At the DLPNO-CCSD(T)/CBS//B3LYP-D4 plus ωB97M-V/SMD solvation with no outer waters level, [Ga(NH2OH)(H2O)5]³⁺ + NH2OH ⇌ [Ga(NH2OH)2(H2O)4]³⁺ + H2O in water (ligand, in any protonation state: hydroxylamine) (remark: the same calculation in ωB97M-V/SMD missed its lab check; the method's mean absolute error on like measurements is 9.5 log units) shows a binding constant expressed as log10 K at 25 °C of 5.5. At the ωB97M-V/SMD//B3LYP-D4 with 12 explicit outer waters level, the aqueous-phase ligand exchange [Mn(H2O)6]²⁺ + C6H5O7³⁻ → [Mn(C6H5O7)(H2O)4]⁻ + 2 H2O (ligand, in any protonation state: citrate) (remark: this method missed its lab check; the method's mean absolute error on like measurements is 1.8 log units) shows a binding constant expressed as log10 K at 25 °C of 8.9 and a standard molar Gibbs energy of reaction at 25 °C of -50.7 kJ/mol. At the DLPNO-CCSD(T)/CBS//B3LYP-D4 plus ωB97M-V/SMD solvation with no outer waters level, the aqueous equilibrium [Ga(H2O)6]³⁺ + C2H6O2 ⇌ [Ga(C2H6O2)(H2O)4]³⁺ + 2 H2O (ligand, in any protonation state: ethylene glycol) (remark: the same calculation in ωB97M-V/SMD missed its lab check; the method's mean absolute error on like measurements is 9.5 log units) shows a binding constant expressed as log10 K at 25 °C of 0.5. At the ωB97M-V/SMD//B3LYP-D4 with 12 explicit outer waters level, the aqueous equilibrium [Fe(CN)4(H2O)2]⁻ + CN⁻ ⇌ [Fe(CN)5(H2O)]²⁻ + H2O (ligand, in any protonation state: cyanide) (remark: this method missed its lab check; the method's mean absolute error on like measurements is 1.8 log units) shows a binding constant expressed as log10 K at 25 °C of 10.6 and a standard molar Gibbs energy of reaction at 25 °C of -60.7 kJ/mol. At the ωB97M-V/SMD//B3LYP-D4 with no outer waters level, the complexation equilibrium [Ru(H2O)6]²⁺ + C3H3N2⁻ ⇌ [Ru(C3H4N2)(OH)(H2O)4]⁺ + H2O in water (ligand, in any protonation state: imidazole) (remark: this method missed its lab check; the method's mean absolute error on like measurements is 8.1 log units) shows a binding constant expressed as log10 K at 25 °C of 16.9 and a standard molar Gibbs energy of reaction at 25 °C of -96.2 kJ/mol. According to PBE0-D3(BJ)/SMD//B3LYP-D4 with no outer waters, the displacement of 4 H2O from [Cu(H2O)6]²⁺(aq) by C6H4O2²⁻(aq) to form [Cu(C6H4O2)(H2O)2](aq) (ligand, in any protonation state: catecholate) (remark: the same calculation in ωB97M-V/SMD missed its lab check; the method's mean absolute error on like measurements is 8.8 log units; a ligand is largely a radical, so the oxidation state is only formal) has a binding constant expressed as log10 K at 25 °C of 29.7. According to ωB97M-V/C-PCM//B3LYP-D4 with no outer waters, the reaction of [Pt(H2O)4]²⁺ with C3H4N2 in water to give [Pt(C3H4N2)(H2O)3]²⁺ and H2O (ligand, in any protonation state: pyrazole) (remark: the same calculation in ωB97M-V/SMD missed its lab check) has a binding constant expressed as log10 K at 25 °C of 15.1. According to ωB97M-V/SMD//B3LYP-D4 with no outer waters, the aqueous equilibrium [Cu(H2O)6]²⁺ + C4H13N3 ⇌ [Cu(C4H13N3)(H2O)2]²⁺ + 4 H2O (ligand, in any protonation state: diethylenetriamine) (remark: this method missed its lab check; the method's mean absolute error on like measurements is 8.1 log units) has a binding constant expressed as log10 K at 25 °C of 28.8 and a standard molar Gibbs energy of reaction at 25 °C of -164.7 kJ/mol. According to PBE0-D3(BJ)/SMD//B3LYP-D4 with no outer waters, the reaction [SnCl2(H2O)4]²⁺(aq) + Cl⁻(aq) ⇌ [SnCl3(H2O)3]⁺(aq) + H2O (remark: the same calculation in ωB97M-V/SMD missed its lab check; the method's mean absolute error on like measurements is 8.8 log units) has a binding constant expressed as log10 K at 25 °C of 18.6. At the PBE0-D3(BJ)/SMD//B3LYP-D4 with no outer waters level, the reaction [Sn(NH3)2(H2O)2]²⁺ + NH3 ⇌ [Sn(NH3)3(H2O)2]²⁺ in aqueous solution (remark: the same calculation in ωB97M-V/SMD missed its lab check; the method's mean absolute error on like measurements is 8.8 log units) shows a binding constant expressed as log10 K at 25 °C of 3.9. At the PBE0-D3(BJ)/SMD//B3LYP-D4 with 12 explicit outer waters level, the aqueous equilibrium [PbCl2(H2O)] + Cl⁻ ⇌ [PbCl3(H2O)]⁻ (remark: the same calculation in ωB97M-V/SMD missed its lab check; the method's mean absolute error on like measurements is 2.2 log units) shows a binding constant expressed as log10 K at 25 °C of -1.2. According to r2SCAN-D4/SMD//B3LYP-D4 with no outer waters, the ligand exchange [Pb(H2O)6]²⁺ + NO3⁻ ⇄ [Pb(NO3)(H2O)4]⁺ + 2 H2O in aqueous medium (ligand, in any protonation state: nitrate) (remark: the same calculation in ωB97M-V/SMD missed its lab check; the method's mean absolute error on like measurements is 8.8 log units) has a binding constant expressed as log10 K at 25 °C of 1.3. At the r2SCAN-D4/SMD//B3LYP-D4 with 12 explicit outer waters level, the displacement of 3 H2O from [Sr(H2O)9]²⁺(aq) by C3H2O4²⁻(aq) to form [Sr(C3H2O4)(H2O)6](aq) (ligand, in any protonation state: malonate) (remark: the same calculation in ωB97M-V/SMD missed its lab check; the method's mean absolute error on like measurements is 1.9 log units) shows a binding constant expressed as log10 K at 25 °C of 1.4. At the ωB97M-V/C-PCM//B3LYP-D4 with no outer waters level, the aqueous equilibrium [Ga(H2O)6]³⁺ + H2P2O7²⁻ ⇌ [Ga(H2P2O7)(H2O)4]⁺ + 2 H2O (ligand, in any protonation state: pyrophosphate) (remark: the same calculation in ωB97M-V/SMD missed its lab check) shows a binding constant expressed as log10 K at 25 °C of 33.3. According to ωB97M-V/SMD//B3LYP-D4 with no outer waters, [Ir(H2O)6]³⁺ + NH2OH ⇌ [Ir(NH2OH)(H2O)5]³⁺ + H2O in water (ligand, in any protonation state: hydroxylamine) (remark: this method missed its lab check; the method's mean absolute error on like measurements is 8.1 log units) has a binding constant expressed as log10 K at 25 °C of 12.2 and a standard molar Gibbs energy of reaction at 25 °C of -69.9 kJ/mol. At the LC-ωPBE-D3(BJ)/SMD//B3LYP-D4 with no outer waters level, the aqueous equilibrium [Fe(H2O)6]²⁺ + C2O4²⁻ ⇌ [Fe(C2O4)(H2O)4] + 2 H2O (ligand, in any protonation state: oxalate) (remark: the same calculation in ωB97M-V/SMD missed its lab check; the method's mean absolute error on like measurements is 8.8 log units) shows a binding constant expressed as log10 K at 25 °C of 14.0. At the ωB97M-V/SMD//B3LYP-D4 with no outer waters level, [Fe(H2O)6]³⁺ + C3H4N2 ⇌ [Fe(C3H4N2)(H2O)5]³⁺ + H2O in water (ligand, in any protonation state: imidazole) (remark: this method missed its lab check; the method's mean absolute error on like measurements is 8.1 log units) shows a binding constant expressed as log10 K at 25 °C of 5.6 and a standard molar Gibbs energy of reaction at 25 °C of -32.2 kJ/mol. At the ωB97M-V/C-PCM//B3LYP-D4 with no outer waters level, the complexation equilibrium [Co(H2O)6]²⁺ + C4H4NO2⁻ ⇌ [Co(C4H4NO2)(H2O)5]⁺ + H2O in water (ligand, in any protonation state: succinimidate) (remark: the same calculation in ωB97M-V/SMD missed its lab check) shows a binding constant expressed as log10 K at 25 °C of 15.4. According to PBE0-D3(BJ)/SMD//B3LYP-D4 with 12 explicit outer waters, the reaction [Y(H2O)8]³⁺ + C2H3O2⁻ ⇌ [Y(C2H3O2)(H2O)6]²⁺ + 2 H2O in aqueous solution (ligand, in any protonation state: acetate) (remark: the same calculation in ωB97M-V/SMD missed its lab check; the method's mean absolute error on like measurements is 2.2 log units) has a binding constant expressed as log10 K at 25 °C of 6.3. At the ωB97M-V/C-PCM//B3LYP-D4 with no outer waters level, the reaction of [Co(H2O)6]²⁺ with CH4N2O in water to give [Co(CH4N2O)(H2O)5]²⁺ and H2O (ligand, in any protonation state: urea) (remark: the same calculation in ωB97M-V/SMD missed its lab check) shows a binding constant expressed as log10 K at 25 °C of 1.8. At the r2SCAN-D4/SMD//B3LYP-D4 with no outer waters level, the displacement of 3 H2O from [Ba(H2O)9]²⁺(aq) by C3H2O4²⁻(aq) to form [Ba(C3H2O4)(H2O)6](aq) (ligand, in any protonation state: malonate) (remark: the same calculation in ωB97M-V/SMD missed its lab check; the method's mean absolute error on like measurements is 8.8 log units) shows a binding constant expressed as log10 K at 25 °C of 7.4. At the r2SCAN-D4/SMD//B3LYP-D4 with 12 explicit outer waters level, [Sn(H2O)5]²⁺ + C2H7NO = [Sn(C2H8NO)(OH)(H2O)2]²⁺ + 2 H2O (aqueous) (ligand, in any protonation state: ethanolamine) (remark: the same calculation in ωB97M-V/SMD missed its lab check; the method's mean absolute error on like measurements is 1.9 log units) shows a binding constant expressed as log10 K at 25 °C of 5.4. According to LC-ωPBE-D3(BJ)/SMD//B3LYP-D4 with no outer waters, the ligand exchange reaction [Fe(H2O)6]³⁺ + C7H5N2⁻ → [Fe(C7H6N2)(OH)(H2O)4]²⁺ + H2O in water (ligand, in any protonation state: benzimidazole) (remark: the same calculation in ωB97M-V/SMD missed its lab check; the method's mean absolute error on like measurements is 8.8 log units) has a binding constant expressed as log10 K at 25 °C of 29.8. According to ωB97M-V/C-PCM//B3LYP-D4 with no outer waters, the aqueous equilibrium [Ni(H2O)6]²⁺ + C6H4O2²⁻ ⇌ [Ni(C6H4O2)(H2O)4] + 2 H2O (ligand, in any protonation state: catecholate) (remark: the same calculation in ωB97M-V/SMD missed its lab check; a structure keeps a stray imaginary mode) has a binding constant expressed as log10 K at 25 °C of 35.1. At the ωB97M-V/SMD//B3LYP-D4 with 12 explicit outer waters level, [Mo(H2O)6]³⁺ + NH3 ⇌ [Mo(NH3)(H2O)5]³⁺ + H2O in water (remark: this method missed its lab check; the method's mean absolute error on like measurements is 1.8 log units) shows a binding constant expressed as log10 K at 25 °C of 7.6 and a standard molar Gibbs energy of reaction at 25 °C of -43.3 kJ/mol. According to r2SCAN-D4/SMD//B3LYP-D4 with no outer waters, [Fe(H2O)6]³⁺ + C2H3N3 ⇌ [Fe(C2H3N3)(H2O)5]³⁺ + H2O in water (ligand, in any protonation state: 1,2,4-triazole) (remark: the same calculation in ωB97M-V/SMD missed its lab check; the method's mean absolute error on like measurements is 8.8 log units) has a binding constant expressed as log10 K at 25 °C of 1.8. According to LC-ωPBE-D3(BJ)/SMD//B3LYP-D4 with no outer waters, the formation of the neutral aqueous complex [NiCl2(H2O)4] from [NiCl(H2O)5]⁺ and Cl⁻ with release of H2O (remark: the same calculation in ωB97M-V/SMD missed its lab check; the method's mean absolute error on like measurements is 8.8 log units) has a binding constant expressed as log10 K at 25 °C of 5.8. According to r2SCAN-D4/SMD//B3LYP-D4 with 12 explicit outer waters, the ligand exchange reaction [Ga(H2O)6]³⁺ + H2PO2⁻ → [Ga(H2PO2)(H2O)5]²⁺ + H2O in water (ligand, in any protonation state: hypophosphite) (remark: the same calculation in ωB97M-V/SMD missed its lab check; the method's mean absolute error on like measurements is 1.9 log units) has a binding constant expressed as log10 K at 25 °C of 3.5. At the LC-ωPBE-D3(BJ)/SMD//B3LYP-D4 with no outer waters level, the aqueous equilibrium [Zn(H2O)6]²⁺ + HO2⁻ ⇌ [Zn(HO2)(H2O)5]⁺ + H2O (ligand, in any protonation state: peroxide) (remark: the same calculation in ωB97M-V/SMD missed its lab check; the method's mean absolute error on like measurements is 8.8 log units) shows a binding constant expressed as log10 K at 25 °C of 9.4. According to PBE0-D3(BJ)/SMD//B3LYP-D4 with 12 explicit outer waters, [Sn(H2O)5]²⁺(aq) + F⁻(aq) ⇌ [SnF(H2O)3]⁺(aq) + 2 H2O (remark: the same calculation in ωB97M-V/SMD missed its lab check; the method's mean absolute error on like measurements is 2.2 log units) has a binding constant expressed as log10 K at 25 °C of 4.6. According to r2SCAN-D4/SMD//B3LYP-D4 with no outer waters, the formation of the neutral aqueous complex [InCl3(H2O)3] from [InCl2(H2O)4]⁺ and Cl⁻ with release of H2O (remark: the same calculation in ωB97M-V/SMD missed its lab check; the method's mean absolute error on like measurements is 8.8 log units) has a binding constant expressed as log10 K at 25 °C of 9.7. According to PBE0-D3(BJ)/SMD//B3LYP-D4 with no outer waters, the reaction [Ce(H2O)8]³⁺ + HO2⁻ ⇌ [Ce(HO2)(H2O)6]²⁺ + 2 H2O in aqueous solution (ligand, in any protonation state: peroxide) (remark: the same calculation in ωB97M-V/SMD missed its lab check; the method's mean absolute error on like measurements is 8.8 log units) has a binding constant expressed as log10 K at 25 °C of 14.6.